* ferroelectric o-phase (Pca21) Hf0.5Zr0.5O2 (001) layer between two grounded Mo (110) contacts, 8 cation planes thick, ordered alloy, bcc Mo strained to fit the film, abrupt single-domain model, polarization counted from cubic fluorite, polarized from bottom to top, with one O vacancy between cation planes 5 and 6 from the bottom, on a site that is fourfold in the bulk, one per 79 Å², neutral cell, planes counted from the interface that the polarization points away from: r2SCAN+rVV10 (remark: not checked against measurements) band shift due to the defect at cation plane 7, relative to E_F 0.01 eV, band shift due to the defect at cation plane 8, relative to E_F 0.01 eV